Simulation summary

HfZrGe₂S₈ (P2) by MACE-MPA-0 (machine-learned potential) (remark: without LO-TO splitting) -> highest zone-center phonon frequency 419 cm⁻¹
Co₈SiGe₃ (Imm2), P = 8 GPa by LDA -> volume 10.4 Å³ per atom
In₂SeS (Pm), Pm chemical order, 50% hetero-pairs by r2SCAN+rVV10 (remark: doubtful: it includes the strain energy of another functional's geometry) -> formation energy -0.69 eV per atom
HfZr2N3 (I4/mmm) by PET-MAD-S 1.6 (machine-learned potential) -> shear modulus (Hill average) 133.9 GPa, Young's modulus (Hill average) 332.2 GPa, elastic constant C11 381.0 GPa, elastic constant C12 184.1 GPa, elastic constant C13 79.20 GPa, elastic constant C33 476.0 GPa
antimony tritelluride, 2D form, under an in-plane biaxial strain of -1.5% by GGA-PBE -> electron affinity 4.09 eV
high-pressure clinoenstatite (MgSiO3) (C2/c) by LAK (remark: doubtful: it includes the strain energy of another functional's geometry) -> formation energy -3.11 eV per atom [experiment: MgSiO3 (enstatite, Pbca): formation enthalpy = -1550 kJ/mol (298 K)]
YLiS₂O₈ (Amm2), P = 5 GPa by PBE0@PBE -> computed smallest direct gap 8.366 eV
Cs₃Cr₂F₉ (P6₃/mmc) by PBE+U -> volume 19.7 Å³ per atom
Mo2CoNiSi2 (R-3m) by PET-OMat-S (machine-learned potential) -> volume 14.7 Å³ per atom
titanium monosilicide (Cmmm), initial space group Amm2 by MACE-MPA-0 (machine-learned potential) -> volume 14.4 Å³ per atom
GaInO3 (R3c), on the lattice of ScInO3 by GGA-PBEsol -> mean distance to the nearest neighbour 2.016 Å, mean distance from the Ga site to its 6 nearest neighbours 2.112 Å
wurtzite SiGe (P63mc), +2.4% biaxial strain in the (11-20) plane by LAK -> volume 22.9 Å³ per atom